First-principles data

## pristine (111) facet of Al, ordered monolayer of the thiol C12H23F3S (R-SH → RS* + ½ H2, R = 12,12,12-trifluorododecyl), surface density 4.15 molecules per nm², 2 in each cell
rev-vdW-DF2 results
remark: not checked against measurements
surface work function prior to functionalisation: 4.23 eV

## pristine (110) facet of Ta, ordered monolayer of the carboxylic acid C8H8O2 (R-COOH → RCOO* + ½ H2, R = benzyl), surface density 5.21 molecules per nm², 2 in each cell
BEEF-vdW on rev-vdW-DF2 geometries results
remark: not checked against measurements
surface work function prior to functionalisation: 5.01 eV

## clean RuO₂(110), ordered monolayer of the thiol C6H6S (R-SH → RS* + H*, R = phenyl, H* on a surface anion), surface density 3.4 molecules per nm², 2 in each cell
BEEF-vdW on rev-vdW-DF2 geometries results
remark: not checked against measurements; r2SCAN+rVV10's magnetism here may be an artefact
surface work function prior to functionalisation: 5.78 eV

## bare Cu(100), ordered monolayer of the thiol C11H22S (R-SH → RS* + ½ H2, R = undec-10-enyl), 5.26 molecules per nm², 2 per cell
BEEF-vdW on rev-vdW-DF2 geometries results
remark: not checked against measurements
surface work function prior to functionalisation: 4.74 eV

## bare Rh(111), ordered monolayer of the carboxylic acid C3H6O2 (R-COOH → RCOO* + ½ H2, R = ethyl), 5.36 molecules per nm², 1 per cell
optB88-vdW on rev-vdW-DF2 geometries results
remark: not checked against measurements; noisy by about 0.05 eV
surface work function prior to functionalisation: 5.46 eV

## pristine (111) facet of Au, ordered monolayer of the phosphonic acid C11H23O3P (R-PO(OH)2 → RPO3H* + ½ H2, R = undec-10-enyl), surface density 3.92 molecules per nm², 2 in each cell
optB88-vdW on rev-vdW-DF2 geometries results
remark: not checked against measurements; noisy by about 0.05 eV; without the herringbone reconstruction
surface work function prior to functionalisation: 5.51 eV

## bare WC(0001), ending in W, ordered monolayer of the carboxylic acid C11H5F17O2 (R-COOH → RCOO* + ½ H2, R = 1H,1H,2H,2H-perfluorodecyl), 2.73 molecules per nm², 1 per cell
r²SCAN+rVV10 on rev-vdW-DF2 geometries results
remark: not checked against measurements
surface work function prior to functionalisation: 5.15 eV

## pristine (111) facet of Ir, ordered monolayer of the carboxylic acid C7H5F9O2 (R-COOH → RCOO* + ½ H2, R = 1H,1H,2H,2H-perfluorohexyl), surface density 2.24 molecules per nm², 1 in each cell
r²SCAN+rVV10 on rev-vdW-DF2 geometries results
remark: not checked against measurements
surface work function prior to functionalisation: 5.64 eV

## bare β-Mo₂N(001), ordered monolayer of the carboxylic acid C19H38O2 (R-COOH → RCOO* + ½ H2, R = octadecyl), surface density 5.54 molecules per nm², 1 in each cell
rev-vdW-DF2 results
remark: not checked against measurements; r2SCAN+rVV10's magnetism here may be an artefact
surface work function prior to functionalisation: 4.13 eV

## bare Pt(111), ordered monolayer of the phosphonic acid C12H24F3O3P (R-PO(OH)2 → RPO3H* + ½ H2, R = 12,12,12-trifluorododecyl), 5 molecules per nm², 1 per cell
r²SCAN+rVV10 on rev-vdW-DF2 geometries results
remark: not checked against measurements
surface work function prior to functionalisation: 5.84 eV

## pristine (0001) facet of Ti, ordered monolayer of the amine C4H11N (R-NH2 → RNH2*, R = butyl), surface density 5.39 molecules per nm², 2 in each cell
optB88-vdW on rev-vdW-DF2 geometries results
remark: not checked against measurements; r2SCAN+rVV10's magnetism here may be an artefact; noisy by about 0.05 eV
surface work function prior to functionalisation: 4.58 eV

## pristine (111) facet of Ag, ordered monolayer of the thiol C11H25NS (R-SH → RS* + ½ H2, R = 11-aminoundecyl), surface density 5.56 molecules per nm², 2 in each cell
r²SCAN+rVV10 on rev-vdW-DF2 geometries results
remark: not checked against measurements
surface work function prior to functionalisation: 4.53 eV

## pristine (110) facet of Nb, ordered monolayer of the amine C8H19N (R-NH2 → RNH2*, R = octyl), surface density 3.72 molecules per nm², 2 in each cell
optB88-vdW on rev-vdW-DF2 geometries results
remark: not checked against measurements; noisy by about 0.05 eV
surface work function prior to functionalisation: 4.70 eV

## clean RuAl(110), ordered monolayer of the alkyne C10H18 (R-C≡CH → RCC* + ½ H2, R = octyl), surface density 5.32 molecules per nm², 2 in each cell
optB88-vdW on rev-vdW-DF2 geometries results
remark: not checked against measurements; r2SCAN+rVV10's magnetism here may be an artefact; noisy by about 0.05 eV
surface work function prior to functionalisation: 4.91 eV

## clean TiN(100), ordered monolayer of the alcohol C8H18O (R-OH → RO* + ½ H2, R = octyl), surface density 3.2 molecules per nm², 2 in each cell
optB88-vdW on rev-vdW-DF2 geometries results
remark: not checked against measurements; noisy by about 0.05 eV
surface work function prior to functionalisation: 3.19 eV